Computed values

Calculations on monoclinic Cs<sub>5</sub>Rb<sub>10</sub>Cu<sub>15</sub>SbO<sub>4</sub>(AsO<sub>4</sub>)<sub>9</sub> (Cm, monoclinic) with DFT-r2SCAN yield a bulk modulus B of 25 GPa.

With DFT-r2SCAN, we obtain for orthorhombic ScNiB<sub>4</sub> (Cmmm, orthorhombic) a bulk modulus B of 220 GPa.

With DFT-r2SCAN, we obtain for HfAu3 (I4/mmm) a bulk modulus B of 168 GPa.

Calculations on rhombohedral AlZr<sub>4</sub>S<sub>8</sub> (R-3m, rhombohedral) with DFT-r2SCAN yield a bulk modulus B of 53 GPa.

With DFT-r2SCAN, we obtain for monoclinic Cs<sub>2</sub>Ca<sub>2</sub>HfNb<sub>2</sub>O<sub>10</sub> (P2<sub>1</sub>/c, monoclinic) a bulk modulus B of 59 GPa.

Calculations on hexagonal ScHfN<sub>2</sub> (P6<sub>3</sub>/mmc, hexagonal) with DFT-r2SCAN yield a bulk modulus B of 243 GPa.

Calculations on triclinic NiAl<sub>2</sub>O<sub>4</sub> (nickel aluminate) (P1, triclinic) with r2SCAN+U yield a bulk modulus B of 220 GPa.

Calculations on orthorhombic MnSn<sub>3</sub>O<sub>8</sub> (Cmmm, orthorhombic) with r2SCAN+rVV10 yield a bulk modulus B of 218 GPa.